First-principles data

We ran rVV10 on a neutral S vacancy (V(S)) (next to 1 Ta and 2 Ti) in titanium tin tantalum sulfide TiSnTaS6 (space group Cm) (27-atom cell, chemical potentials of the pure elements) and found that its formation energy is 2.11 eV.
We ran TM on Ta4NbV3W4Mo4 (space group Amm2) and found that its density of states within about 0.4 eV of the Fermi level is 0.803 states/eV per atom.
We ran MGGAC on the barium gold silicide BaAu3Si (space group I4mm) and found that its density of states within about 0.4 eV of the Fermi level is 0.391 states/eV per atom.
When BaAgVTe3 (space group P21/m) is calculated with MS1, the magnetic moment is 0.33 μB per atom.
When a neutral Ga vacancy (V(Ga)) (8-fold site) in Mg-La-Ga compound Mg4LaGa3 (space group P4/mmm) (32-atom cell, chemical potentials of the pure elements) is calculated with OFR2 (remark: doubtful: it includes the strain energy of another functional's geometry), the formation energy is 1.39 eV.
When substitutional P on the Cu site (P(Cu)) (site 2 of 2) in Cu2ZnGeTe4 (space group I-4) (P doping level: 25%) is calculated with HSE06, the calculated gap between filled and empty levels is 0.000 eV.
When Nb substituting for V in UV2O6 (space group P-31m) (25% Nb) is calculated with r2SCAN, the net spin moment of the cell is 8 μB and the largest spin moment on one atom is 1.431 μB.
We ran r2SCAN+D3(BJ)-ATM on the (11-20) surface of ScO (space group R-3m) (4.9 Å film) and found that its work function is 2.88 eV.